First-principles data

Crystal; Case; Functional; Remark; Result
Ia-3 In2O3 with 4.8×10²⁰ Ta atoms/cm³ occupying 1.56% of the In positions; ordered array of neutral impurities, 6 nearest-neighbor O, pure host's r2SCAN lattice, local symmetry 2, spin-orbit coupling neglected; LAK on r2SCAN geometries; "the same calculation in HSE06 missed its lab check; another form is close in energy, and other methods may prefer it"; "increase in the optical gap ΔEg,opt (undoped host, rigid bands, equal electron density) 1.184 eV; optical effective mass of the undoped host in the rigid-band approximation at the same electron concentration 0.392 m_0; unscreened ħω_p (undoped host, rigid bands, same electron concentration) 1.83 eV"
wz-CdSe (P6_3mc) with I substituting on 6.25% of the Se sites, 1.1×10²¹ cm⁻³; non-SOC calculation, ordered array of charge-neutral dopants, undoped r2SCAN+rVV10 cell parameters; DFT (r2SCAN); the same calculation in HSE06 missed its lab check; "increase in the optical gap ΔEg,opt (undoped host, rigid bands, equal electron density) 1.556 eV; optical effective mass of the undoped host in the rigid-band approximation at the same electron concentration 0.470 m_0; unscreened ħω_p (undoped host, rigid bands, same electron concentration) 1.80 eV"
O-substituted AlN (P63mc, N-site dopant fraction 2.78%, dopant concentration 1.3×10²¹ cm⁻³); periodically repeated neutral dopants, lattice constants fixed at the undoped r2SCAN values, no SOC; LAK on r2SCAN geometries; "the same calculation in HSE06 missed its lab check; the sampled k-points may miss some valleys"; "optical gap widening in a charged cell of the undoped host with as many extra electrons and a uniform positive background 0.908 eV; electron optical mass in the jellium-doped pure host at equal carrier density 0.499 m_0; intraband plasma frequency of the pure host at equal electron doping with a homogeneous neutralizing background 1.92 eV"
Mo-substituted ZnO (P63mc, Zn-site dopant fraction 6.25%, dopant concentration 2.6×10²¹ cm⁻³); neutral dopants repeated periodically, r2SCAN lattice constants of the undoped host, site symmetry m (Cs), SOC neglected; LAK on r2SCAN geometries; "the same calculation in HSE06 missed its lab check; another form is close in energy, and other methods may prefer it"; "increase in the optical gap ΔEg,opt (undoped host, rigid bands, equal electron density) 1.965 eV; optical effective mass of the undoped host in the rigid-band approximation at the same electron concentration 0.579 m_0; unscreened ħω_p (undoped host, rigid bands, same electron concentration) 2.51 eV"
Ia-3 In2O3 with 4.8×10²⁰ Cl atoms/cm³ occupying 1.04% of the O positions; periodically repeated neutral dopants, lattice constants fixed at the undoped r2SCAN values, no SOC; TASK on r2SCAN geometries; the same calculation in HSE06 missed its lab check; "increase in the optical gap ΔEg,opt (undoped host, rigid bands, equal electron density) 0.768 eV; optical effective mass of the undoped host in the rigid-band approximation at the same electron concentration 0.345 m_0; unscreened ħω_p (undoped host, rigid bands, same electron concentration) 1.38 eV"
heavily doped CdTe (F-43m) with 1.56% substitution of Te by N ([N] = 2.3×10²⁰ cm⁻³); non-SOC calculation, ordered array of charge-neutral dopants, undoped r2SCAN+rVV10 cell parameters; DFT (r2SCAN); the same calculation in HSE06 missed its lab check; "Burstein–Moss shift ΔEBM (undoped host, rigid bands, same hole concentration) 0.161 eV; optical mass m_opt of the pristine host in the rigid-band approximation (RBA) at equivalent hole doping 0.599 m_0; unscreened plasma frequency ħω_p (rigid-band model of the undoped host, same hole density) 0.721 eV"
In2O3 (space group Ia-3) with 6.25% of the In atoms replaced by P (1.9×10²¹ cm⁻³); ordered array of neutral impurities, 6 nearest-neighbor O, pure host's r2SCAN lattice, local symmetry 2, spin-orbit coupling neglected; TASK on r2SCAN geometries; "the same calculation in HSE06 missed its lab check; the host is distorted throughout the cell"; "increase in the optical gap ΔEg,opt (undoped host, rigid bands, equal electron density) 2.249 eV; optical effective mass of the undoped host in the rigid-band approximation at the same electron concentration 0.708 m_0; unscreened ħω_p (undoped host, rigid bands, same electron concentration) 2.73 eV"
CdTe (F-43m) with As on 3.12% of the Te sites (4.5×10²⁰ cm⁻³); periodic array of neutral dopants, at the undoped r2SCAN+rVV10 lattice, no spin-orbit coupling; DFT (r2SCAN); the same calculation in HSE06 missed its lab check; "Burstein–Moss shift ΔEBM (undoped host, rigid bands, same hole concentration) 0.247 eV; optical mass m_opt of the pristine host in the rigid-band approximation (RBA) at equivalent hole doping 0.614 m_0; unscreened plasma frequency ħω_p (rigid-band model of the undoped host, same hole density) 1.01 eV"
ZnTe (F-43m) with As on 1.56% of the Te sites (2.8×10²⁰ cm⁻³); periodic array of neutral dopants, at the undoped r2SCAN+rVV10 lattice, no spin-orbit coupling; TASK on r2SCAN geometries; the same calculation in HSE06 missed its lab check; "energy upshift ΔE of the fundamental absorption edge 0.151 eV; optical effective mass of holes m*_opt 0.532 m_0; unscreened plasma frequency 0.849 eV"
Zn2SnO4 (P4122) doped to 3.1×10²¹ cm⁻³ with Mo on the Zn sublattice (12.5% of sites); periodic neutral impurity centers, 6 O in the first coordination shell, pristine r2SCAN lattice vectors, non-SOC calculation; LAK on r2SCAN geometries; the same calculation in HSE06 missed its lab check; "increase in the optical gap ΔEg,opt (undoped host, rigid bands, equal electron density) 1.902 eV; optical effective mass of the undoped host in the rigid-band approximation at the same electron concentration 0.575 m_0; unscreened ħω_p (undoped host, rigid bands, same electron concentration) 2.72 eV"
Zn2SnO4 (P4122) doped to 1.5×10²¹ cm⁻³ with Mo on the Zn sublattice (6.25% of sites); periodic neutral impurity centers, 6 O in the first coordination shell, pristine r2SCAN lattice vectors, non-SOC calculation; HSE06 on r2SCAN geometries; this method missed its lab check; "increase in the optical gap ΔEg,opt (undoped host, rigid bands, equal electron density) 1.384 eV; optical effective mass of the undoped host in the rigid-band approximation at the same electron concentration 0.454 m_0; unscreened ħω_p (undoped host, rigid bands, same electron concentration) 2.17 eV"
F-43m ZnTe with [As_Te] = 1.1×10²¹ cm⁻³ (6.25% of Te sites); non-SOC calculation, ordered array of charge-neutral dopants, undoped r2SCAN+rVV10 cell parameters; DFT (r2SCAN); the same calculation in HSE06 missed its lab check; "energy upshift ΔE of the fundamental absorption edge 0.338 eV; optical effective mass of holes m*_opt 0.544 m_0; unscreened plasma frequency 1.68 eV"
R3m InGaZnO4 with F substituted for 1% of the O atoms (4.9×10²⁰ cm⁻³); Ga and Zn in different layers, q = 0 dopant with periodic images, nearest neighbors 1 Ga and 3 Zn, r2SCAN lattice of the undoped host, site point group 3m, no SOC; LAK on r2SCAN geometries; "the same calculation in HSE06 missed its lab check; another form is close in energy, and other methods may prefer it"; "increase in the optical gap ΔEg,opt (undoped host, rigid bands, equal electron density) 0.766 eV; optical effective mass of the undoped host in the rigid-band approximation at the same electron concentration 0.359 m_0; unscreened ħω_p (undoped host, rigid bands, same electron concentration) 1.37 eV"
heavily doped GaSb (F-43m) with 1.56% substitution of Sb by Te ([Te] = 2.7×10²⁰ cm⁻³); non-SOC calculation, ordered array of charge-neutral dopants, undoped r2SCAN+rVV10 cell parameters; LAK on r2SCAN geometries; "the same calculation in HSE06 missed its lab check; the sampled k-points may miss some valleys"; "optical gap widening in a charged cell of the undoped host with as many extra electrons and a uniform positive background 0.384 eV; electron optical mass in the jellium-doped pure host at equal carrier density 0.162 m_0; intraband plasma frequency of the pure host at equal electron doping with a homogeneous neutralizing background 1.53 eV"
rhombohedral InGaZnO4 (R3m) with V substituting for 11.1% of the Zn (1.4×10²¹ dopants per cm³); crystal with separate Ga and Zn layers, neutral dopants in a periodic supercell, undoped r2SCAN lattice parameters, without SOC; TASK on r2SCAN geometries; the same calculation in HSE06 missed its lab check; "increase in the optical gap ΔEg,opt (undoped host, rigid bands, equal electron density) 1.265 eV; optical effective mass of the undoped host in the rigid-band approximation at the same electron concentration 0.476 m_0; unscreened ħω_p (undoped host, rigid bands, same electron concentration) 1.99 eV"
GaSb (F-43m) with Be on 6.25% of the Ga sites (1.1×10²¹ cm⁻³); periodic array of neutral dopants, at the undoped r2SCAN+rVV10 lattice, no spin-orbit coupling; LAK on r2SCAN geometries; the same calculation in HSE06 missed its lab check; "Burstein–Moss shift ΔEBM (undoped host, rigid bands, same hole concentration) 0.706 eV; optical mass m_opt of the pristine host in the rigid-band approximation (RBA) at equivalent hole doping 0.354 m_0; unscreened plasma frequency ħω_p (rigid-band model of the undoped host, same hole density) 2.07 eV"
R3m InGaZnO4 with Sn substituted for 4% of the Zn atoms (4.9×10²⁰ cm⁻³); crystal with separate Ga and Zn layers, neutral dopants in a periodic supercell, undoped r2SCAN lattice parameters, without SOC; TASK on r2SCAN geometries; the same calculation in HSE06 missed its lab check; "increase in the optical gap ΔEg,opt (undoped host, rigid bands, equal electron density) 1.058 eV; optical effective mass of the undoped host in the rigid-band approximation at the same electron concentration 0.424 m_0; unscreened ħω_p (undoped host, rigid bands, same electron concentration) 1.79 eV"